{"formula": "a-SiO2 with 4.1 OH/nm²", "case": "reaction (O)2HfCl2* + H2O → (O)2HfCl(OH)* + HCl (co-reactant's ligand exchange; following O-H* + HfCl4 → O-HfCl3* + HCl and then O-H* + O-HfCl3* → (O)2HfCl2* + HCl; the grafted Hf is bonded to two O and one OH of the surface), 1.45 nm² cell", "xc": "r²SCAN+rVV10", "remark": "this method missed its lab check on barriers; no saddle was found; one patch of a glass that a learned potential made", "ΔE‡ (from the adsorbed state) [eV]": 1.49}